First-principles data

a shorted capacitor of wurtzite Al0.75Sc0.25N (0001) between N-ended TaN(111) electrodes, 8 cation planes thick, ordered alloy with zigzag chains of the rarer cation, rock-salt TaN strained to fit the film, abrupt single-domain model, planes counted from the interface that the polarization points away from | r²SCAN+rVV10 (remark: not checked against measurements; an electrode reconstructed) | density of states at the Fermi level in cation plane 7: 0.00065 per eV per cation | density of states at the Fermi level in cation plane 8: 0.0047 per eV per cation
a shorted capacitor of polar (Pca21) HfO2 (001) between N-ended NbN(111) electrodes, 8 cation planes thick, rock-salt NbN strained to fit the film, abrupt single-domain model, polarization counted from cubic fluorite, planes counted from the interface that the polarization points away from | r²SCAN+rVV10 (remark: not checked against measurements; an electrode reconstructed) | density of states at the Fermi level in cation plane 7: 0.00070 per eV per cation | density of states at the Fermi level in cation plane 8: 0.014 per eV per cation
a shorted capacitor of wurtzite AlN (0001) between Mo(111) electrodes, 8 cation planes thick, bcc Mo strained to fit the film, abrupt single-domain model, planes counted from the interface that the polarization points away from | r²SCAN+rVV10 (remark: not checked against measurements; an electrode reconstructed) | density of states at the Fermi level in cation plane 7: 0.0030 per eV per cation | density of states at the Fermi level in cation plane 8: 0.021 per eV per cation
tetragonal (P4mm) PbTiO3(001) sandwiched between short-circuited Al(001) electrodes, 17 cation planes thick, ending in PbO, fcc Al strained to fit the film, abrupt single-domain model, planes counted from the interface that the polarization points away from | r²SCAN+rVV10 (remark: not checked against measurements) | density of states at the Fermi level in cation plane 7: 2.6e-06 per eV per cation | density of states at the Fermi level in cation plane 8: 2.6e-06 per eV per cation | density of states at the Fermi level in cation plane 9: 3.7e-07 per eV per cation | density of states at the Fermi level in cation plane 10: 7.9e-06 per eV per cation | density of states at the Fermi level in cation plane 11: 3.8e-06 per eV per cation | density of states at the Fermi level in cation plane 12: 0.00013 per eV per cation
a shorted capacitor of tetragonal (P4mm) BaTiO3 (001) between Rh(001) electrodes, 17 cation planes thick, ending in BaO, fcc Rh strained to fit the film, abrupt single-domain model, planes counted from the interface that the polarization points away from | r²SCAN+rVV10 (remark: not checked against measurements) | density of states at the Fermi level in cation plane 7: 8e-07 per eV per cation | density of states at the Fermi level in cation plane 8: 6.1e-06 per eV per cation | density of states at the Fermi level in cation plane 9: 5.8e-08 per eV per cation | density of states at the Fermi level in cation plane 10: 3.6e-06 per eV per cation | density of states at the Fermi level in cation plane 11: 6.7e-08 per eV per cation | density of states at the Fermi level in cation plane 12: 4.2e-05 per eV per cation
a shorted capacitor of tetragonal (P4mm) BaTiO3 (001) between Pt(001) electrodes, 9 cation planes thick, ending in TiO2, fcc Pt strained to fit the film, abrupt single-domain model, polarity named as it started, planes counted from the interface that the polarization points away from | r²SCAN+rVV10 (remark: not checked against measurements; the film lost most of its polarization as it relaxed) | density of states at the Fermi level in cation plane 7: 0.060 per eV per cation | density of states at the Fermi level in cation plane 8: 0.011 per eV per cation | density of states at the Fermi level in cation plane 9: 0.17 per eV per cation
WSi2(110)/FE-ZrO2(001) (Pca2_1)/WSi2(110) junction at zero bias (short circuit), 8 cation planes thick, tetragonal WSi2 strained to fit the film, abrupt single-domain model, polarization counted from cubic fluorite, planes counted from the interface that the polarization points away from | r²SCAN+rVV10 (remark: not checked against measurements; the electrode is strained by up to 7.2%) | density of states at the Fermi level in cation plane 7: 0.0035 per eV per cation | density of states at the Fermi level in cation plane 8: 0.083 per eV per cation
short-circuited metal-ferroelectric-metal capacitor of P4mm PbTiO3(001) with SrO-terminated SrRuO3(001) as the metal, thickness 17 cation planes, terminated by TiO2, in-plane biaxial strain -1%, SrRuO3 in the cubic perovskite structure strained to match the ferroelectric, abrupt junctions, single-domain state, plane 1 at the interface that P points away from | r²SCAN+rVV10 (remark: not checked against measurements) | density of states at the Fermi level in cation plane 7: 2.2e-07 per eV per cation | density of states at the Fermi level in cation plane 8: 2e-07 per eV per cation | density of states at the Fermi level in cation plane 9: 2.8e-07 per eV per cation | density of states at the Fermi level in cation plane 10: 1.7e-06 per eV per cation | density of states at the Fermi level in cation plane 11: 5.1e-06 per eV per cation | density of states at the Fermi level in cation plane 12: 1.6e-05 per eV per cation
shorted capacitor of wurtzite Al0.67Sc0.33N (0001) on Ti-ended TiN(111) and under Ru(0001), 8 cation planes thick, ordered alloy with zigzag chains of the rarer cation, rock-salt TiN and hcp Ru strained to fit the film, abrupt single-domain model, polarized toward the top interface, planes counted from the interface that the polarization points away from | r²SCAN+rVV10 (remark: not checked against measurements; the bottom electrode is strained by up to 5.6%) | density of states at the Fermi level in cation plane 7: 0.013 per eV per cation | density of states at the Fermi level in cation plane 8: 0.050 per eV per cation
tetragonal (P4mm) KNbO3(001) sandwiched between short-circuited Ag(001) electrodes, 17 cation planes thick, ending in KO, fcc Ag strained to fit the film, abrupt single-domain model, planes counted from the interface that the polarization points away from | r²SCAN+rVV10 (remark: not checked against measurements) | density of states at the Fermi level in cation plane 7: 0.00016 per eV per cation | density of states at the Fermi level in cation plane 8: 5.3e-05 per eV per cation | density of states at the Fermi level in cation plane 9: 2.5e-05 per eV per cation | density of states at the Fermi level in cation plane 10: 1.8e-05 per eV per cation | density of states at the Fermi level in cation plane 11: 3.3e-06 per eV per cation | density of states at the Fermi level in cation plane 12: 9.2e-05 per eV per cation
a shorted capacitor of tetragonal (P4mm) KNbO3 (001) between Ni-ended NiAl(001) electrodes, 17 cation planes thick, ending in KO, CsCl-type NiAl strained to fit the film, abrupt single-domain model, planes counted from the interface that the polarization points away from | r²SCAN+rVV10 (remark: not checked against measurements) | density of states at the Fermi level in cation plane 7: 1.5e-06 per eV per cation | density of states at the Fermi level in cation plane 8: 2.5e-05 per eV per cation | density of states at the Fermi level in cation plane 9: 4.7e-07 per eV per cation | density of states at the Fermi level in cation plane 10: 4.5e-05 per eV per cation | density of states at the Fermi level in cation plane 11: 2.4e-06 per eV per cation | density of states at the Fermi level in cation plane 12: 0.00036 per eV per cation
orthorhombic (Pca2_1) HfO2(001) ferroelectric capacitor with Pd(111) electrodes at zero bias, 8 cation planes thick, fcc Pd strained to fit the film, abrupt single-domain model, polarization counted from cubic fluorite, planes counted from the interface that the polarization points away from | r²SCAN+rVV10 (remark: not checked against measurements; the electrode is strained by up to 5.3%; an electrode reconstructed) | density of states at the Fermi level in cation plane 7: 0.0076 per eV per cation | density of states at the Fermi level in cation plane 8: 0.047 per eV per cation